Simulation summary

Formula & Space group & Case & Method & Remark & Result \\
\hline
HfAuCl$_6$ & P$\bar{1}$, #2 & - & DFT (LDA) & - & lowest zone-center optical phonon frequency (negative if imaginary) 56.42 cm^-1 \\
RuLaRa$_{2}$O$_{6}$ & Fm$\bar{3}$m, no. 225 & - & hybrid DFT (HSE06) & not the ground state & magnetization M 0.3 μB/atom \\
CuCd$_2$AlSe$_4$ & I$\bar{4}$2m, #121 & - & DFT (r2SCAN) & - & hole effective mass (harmonic mean over directions) 0.638 m0 \\
Pb$_2$GeS$_2$Se & I4/mmm, #139 & - & PET-MAD-S 1.6 (machine-learned potential) & - & isotropic shear modulus μ (Hill approximation) 25.87 GPa; Young's modulus E in the Hill approximation 67.23 GPa; elastic stiffness coefficient c$_{11}$ 97.14 GPa; elastic stiffness coefficient c$_{12}$ 57.14 GPa; elastic stiffness coefficient c$_{13}$ 17.85 GPa; elastic stiffness coefficient c$_{33}$ 123.3 GPa \\
PtSe2I6 & P-1 & - & rVV10 & - & enthalpy of formation -0.4 eV atom⁻¹ \\
Ti$_2$Co$_3$Al & Cmmm, #65 & - & DFT (PBEsol) & - & enthalpy of formation -0.5 eV atom⁻¹ \\
MoVSe$_4$ & P$\bar{6}$m2, #187 & - & vdW-DF-C09 & - & V/N 20 Å³ per atom \\
Pb$_3$MgSe$_2$Te$_2$ & R3m, #160 & - & optB88-vdW & - & calculated smallest direct gap 0.701 eV \\
Ca$_2$MnO$_3$ & Immm, #71 & - & hybrid DFT (HSE06) & - & calculated electronic band gap 4.2 eV \\
VPd & P2/m, #10 & - & DFT (PBEsol) & - & enthalpy of formation -0.2 eV atom⁻¹ \\
TlInH2S2 & P-1 & - & rVV10 & - & mean separation ⟨d⟩ between thallium and its 4 closest neighbors 2.784 Å \\
Co$_2$FeGa & P4/mmm, #123 & - & PET-OMat-S (machine-learned potential) & - & bulk modulus K 178 GPa \\
ZrTi$_5$W$_2$Zn$_4$ & I4/mmm, #139 & - & AM05 & - & electronic density of states near the Fermi level (within about 0.4 eV) 0.895 states/eV per atom \\
CaInGeH & P3m1, #156 & - & LAK & - & enthalpy of formation -0.3 eV atom⁻¹ \\
Be$_2$Zn$_3$CdSe$_2$Te$_4$ & C2, #5 & +1% strain applied along the [100] axis & hybrid DFT (HSE06) & - & unit-cell edge length a 5.926 Å; lattice constant b 17.80 Å; c-axis length 5.848 Å; crystallographic density D$_x$ 5.355 g/cc; average distance from each atom to its closest neighbor 2.504 Å; shortest Be–neighbor distance in the first coordination shell 2.356 Å \\
AgCu2PS4 & Pmn21 & +1.6% biaxial strain in the (001) plane, other dimensions held & DFT (PBEsol) & - & lowest zone-center optical phonon frequency (negative if imaginary) 40.13 cm^-1 \\